Simulation summary

LuVNO in P4/mmm, No. 123, +4.5% biaxial strain in the (001) plane, other dimensions held | PET-OMat-S (machine-learned potential) | energy relative to the unstrained structure: 56.02 meV atom⁻¹ | direction-averaged in-plane stress σ_ip (positive for tension): 14.55 GPa